First-principles data

Calculations on the gas-phase reaction Y(iPr-fmd)3 + H2O → Y(OH)(iPr-fmd)2 + HiPr-fmd (iPr-fmd: N,N'-diisopropylformamidinato) with transition-state theory on ωB97M(2)//ωB97M-V (remark: not checked against measurements; the saddle lies below the separated products; the reactants first form a complex; the barrier from the reactants' complex may be much higher) yield a log10 of the rate per molecule in s⁻¹ under 100 Pa of the co-reactant (200 °C) of 6.4, a log10 of the rate per molecule in s⁻¹ under 100 Pa of the co-reactant (300 °C) of 5.8 and a log10 of the rate per molecule in s⁻¹ under 100 Pa of the co-reactant (400 °C) of 5.4.

With HISS, we obtain for an O vacancy near the interface of Al2O3 on GaN(0001) (1.1 Å into the amorphous Al2O3 from interface 1, the Ga face, (0001), of GaN against Al2O3, total charge 0, reaction: the O vacancy + H2 → 2 H on its cations) (remark: one path at one site in one model; not checked against measurements) a forward barrier of 0.43 eV, a reverse barrier of 2.21 eV and a reaction energy (final less initial state) of -1.78 eV.

With HSE06 on r²SCAN geometries, we obtain for a Zn atom (bonded to 4 O; 3.81 Å from the defect) at an O vacancy holding one H (charge -1; as H on metal; the missing O was bonded to 3 In and 1 Zn; nearest metals Zn at 1.9 Å, In at 2.2 Å, In at 2.6 Å, In at 3.1 Å and Zn at 3.7 Å) in amorphous In-Ga-Zn oxide (In:Ga:Zn = 1:1:2) (remark: such values missed their lab check; a learned potential made the glass; metals trap two of the electrons, and in HSE06 such forms are almost never as stable as charge +1; includes a lasting rearrangement of the glass) a quadrupole coupling C_Q of ⁶⁷Zn of -15.0 MHz.

Calculations on a 3-layer WSe₂ structure ordered AbA, CaC, AcA from bottom to top (bottom-up stacking notation, uppercase anions) with optB86b-vdW (remark: not checked against measurements) yield a spacing between the facing atomic planes of layers 1 and 2 (from the bottom) of 3.198 Å and a spacing between the facing atomic planes of layers 2 and 3 (from the bottom) of 3.186 Å.

Calculations on an O atom (bonded to 2 In and 1 Ga; 3.63 Å from the defect) at interstitial H (charge +1; as a hydroxyl; nearest metals Zn at 2.5 Å, Zn at 2.6 Å, In at 2.8 Å, Zn at 2.9 Å and Zn at 3.0 Å) in amorphous multicomponent oxide with In, Ga and Zn cations in a mole ratio of 2:1:2 with HSE06 on r²SCAN geometries (remark: such values missed their lab check; a learned potential made the glass) yield a quadrupole coupling C_Q of ¹⁷O of 5.64 MHz.

Calculations on the reaction [C5H14NSi]* + Hf(NEtMe)4 → NEtMe* + [C5H14NSi]Hf(NEtMe)3* (Hf(NEtMe)4 = tetrakis(ethylmethylamido)hafnium) at a full inhibitor layer of (dimethylamino)trimethylsilane (bound by SiMe3(NMe2) → SiC5H14N* + ½ H2; 2.0 per nm²) on bare tungsten(110) (cell footprint 1.48 nm², gas pressure set to 10 Pa) with transition-state theory on rev-vdW-DF2//r²SCAN+rVV10 (remark: not checked against measurements; from a constrained structure, not a true saddle; its electronic state is in doubt; the final products' energy is unknown; with estimated vibrations) yield a log10 of the net rate per site in s⁻¹, ignoring competing reactions (150 °C) of -29.7, a log10 of the net rate per site in s⁻¹, ignoring competing reactions (250 °C) of -25.5 and a log10 of the net rate per site in s⁻¹, ignoring competing reactions (350 °C) of -22.5.

Calculations on Ni_6 on clean monoclinic HfO₂(-111) (lowest-lying isomer found, unreacted with the support) with rev-vdW-DF2 (remark: the same calculation in r2SCAN+rVV10 missed its lab check) yield an energy per atom relative to the bulk metal of 1.42 eV, an energy to split into adsorbed clusters of 4 and 2 atoms of 1.84 eV and an energy to split into adsorbed clusters of 3 and 3 atoms of 2.34 eV.

Calculations on Y-doped wurtzite GaN with Y on 33.3% of cation sites ((0001) film, εxx = εyy = -3%, single SQS cell (Ga₃₂Y₁₆N₄₈), single ferroelectric domain) with r²SCAN+rVV10 (remark: not checked against measurements) yield an elastic constant C11 of 234 GPa, an elastic constant C12 of 130 GPa, an elastic constant C13 of 127 GPa, an elastic constant C33 of 267 GPa and an elastic constant C44 of 39 GPa.

With RPBE, we obtain for RuAl [Pm-3m] ((110)[1-10] shear loading, all other σij = 0) (remark: the same calculation in r2SCAN missed its lab check) an ideal shear strength (first peak of the true stress) of 16.2 GPa.

With B2GP-PLYP-D3(BJ)//ωB97X-D3(BJ), we obtain for the loss of PH₃ from AlCl(PH₃) to give AlCl in the gas phase (remark: not checked against measurements) a bond dissociation energy at 0 K of 0.13 eV.

Calculations on CH3C(O)2CHC(CH3)O adsorbed on Ru(10-11) with RPBE//rev-vdW-DF2 (remark: the same calculation in rev-vdW-DF2 missed its lab check) yield a formation energy (against CH4(g), H2O(g) and H2(g)) of 6.33 eV.

Calculations on Si on N's site next to a vacancy of N in β-Si3N4 [P63/m] (on the N site with 3 Si neighbours at a mean 1.73 Å and the N site with 3 Si neighbours at a mean 1.74 Å, net spin 1 μB at charge +3 and 0 μB at charge +2) with DD-r²SCAN (remark: the pair isn't bound at some charges; such values missed their lab check) yield a vertical emission energy if radiative (electron capture at charge +3) of 5.55 eV and a vertical photoionization energy (hole release from charge +3) of 1.40 eV.